Computed values

monoclinic Al3InP2Sb2 [Cm] by DFT (r2SCAN) -> ΔH_mix relative to Al2PSb (Cm) and In2PSb (Cm) 16.27 meV atom⁻¹
AlIn3P2Sb2 [Cm] by HISS (remark: doubtful: it includes the strain energy of another functional's geometry) -> ΔH_mix relative to Al2PSb (Cm) and In2PSb (Cm) 5.881 meV atom⁻¹